DFT results

crystal & symmetry & theory & volume [Å³/atom] \\
\hline
AlGaCu$_2$S$_4$ & P-4m2 & r2SCANh & 18.4 \\
hexagonal CsRuO3 & P63/mmc, #194 & HSE06 & 18.7 \\